Al6Re (Cmcm), Al on Re's site
functional: RPBE + dilute-defect thermodynamics
remark: not checked against measurements
effective formation energy at 300 °C in the stoichiometric crystal: 1.17 eV
apparent defect formation energy at 300 °C, 0.2 at.% excess Al: -0.01 eV
apparent defect formation energy at 300 °C, 0.2 at.% excess Re: 3.00 eV

Zr4Al3 (P6/mmm), Zr on Al's site
functional: PBEsol + dilute-defect thermodynamics
remark: not checked against measurements
effective formation energy at 300 °C in the stoichiometric crystal: 1.42 eV
apparent defect formation energy at 300 °C, 0.2 at.% excess Al: 2.83 eV
apparent defect formation energy at 300 °C, 0.2 at.% excess Zr: 0.00 eV

Si2Ti (Cmcm, #63), Ti on Si's site paired with interstitial Si, energetically most favorable configuration among those sampled
functional: PBEsol + dilute-defect thermodynamics
remark: not checked against measurements
effective formation energy at 300 °C in the stoichiometric crystal: 5.86 eV
apparent defect formation energy at 300 °C, 0.2 at.% excess Si: 6.91 eV
apparent defect formation energy at 300 °C, 0.2 at.% excess Ti: 4.35 eV

RhSi (P213, #198), silicon self-interstitial, Si-Si split interstitial on the Si site, lowest-energy configuration found
functional: PBEsol + dilute-defect thermodynamics
remark: not checked against measurements
effective formation energy at 300 °C in the stoichiometric crystal: 5.73 eV
apparent defect formation energy at 300 °C, 0.2 at.% excess Rh: 6.72 eV
apparent defect formation energy at 300 °C, 0.2 at.% excess Si: 4.41 eV

Al5Mo (R-3c), Mo on Al's site, site of multiplicity 18 and symmetry .2
functional: RPBE + dilute-defect thermodynamics
remark: not checked against measurements
effective formation energy at 300 °C in the stoichiometric crystal: 2.19 eV
apparent defect formation energy at 300 °C, 0.2 at.% excess Al: 2.97 eV
apparent defect formation energy at 300 °C, 0.2 at.% excess Mo: -0.01 eV